Calculations on Cu2FeInS4 (I-42m) with r²SCAN shifted to the HSE06 gap yield a n⊥c (λ = 589 nm) of 4.08 and a real part of the refractive index for E ∥ c at 589 nm of 4.73.
With r²SCAN+rVV10 shifted to the HSE06 gap, we obtain for C16H18ClN3O (P-1) a lowest photon energy with direct absorption coefficient α_dir ≥ 1 μm⁻¹ of 3.25 eV, a theoretical absorption onset energy minus bandgap of 0.00 eV, a lowest photon energy with direct absorption coefficient α_dir ≥ 10 μm⁻¹ of 3.43 eV, a direct contribution to the absorption coefficient at 589 nm of 0.00 per μm and an ideal solar cell efficiency for a 0.5 μm thick absorber with direct absorption only of 2.5 %.
Calculations on FrTl2Cl3 (I4/mmm) with r²SCAN+rVV10 yield an avg. Bader vol. (Fr) of 41.5 Å³, an avg. Bader vol. (Tl) of 34.8 Å³ and an avg. Bader vol. (Cl) of 35.2 Å³.
With r²SCAN+rVV10, we obtain for La6P2TeS3 (C2/m) a hyperbolic bandwidth of 0.00 eV and an average interband contribution to Im(ε) in the 800–2500 nm range of 7.4.
Calculations on AlVMoO6 (P42nm) with HSE06 yield a maximum absolute local magnetic moment on V (atomic-sphere integration) of 0.81 Bohr magnetons and a maximum absolute local magnetic moment on Mo (atomic-sphere integration) of 0.53 Bohr magnetons.
Calculations on IrCuIn4 (P4/mmm) with r2SCAN yield a hyperbolic bandwidth of 0.00 eV and an average interband contribution to Im(ε) in the 800–2500 nm range of 32.
Calculations on LiPdRhO4 (Imma) with HSE06 yield a theoretical VBM–CBM gap of 1.59 eV.
Calculations on La2ScIr4Ge3 (P-4m2) with r2SCAN yield a shortest Ir–Ge bond length of 2.49 Å, a shortest Sc–Ir bond length of 2.65 Å and a shortest La–Ir bond length of 3.20 Å.
With r²SCAN+rVV10, we obtain for YScI4 (P2/m) an average volume per atom of 34.8 Å³ per atom.
Calculations on Sr7Bi3O2 (I4/mmm) with r²SCAN+rVV10 yield an average volume per atom of 29.6 Å³ per atom.
Calculations on La3PdZn3 (Imm2) with r2SCAN yield a net magnetization of 0.03 μB/atom.
Calculations on BaNiZn2 (Cmcm) with r2SCAN yield an average volume per atom of 21.5 Å³ per atom.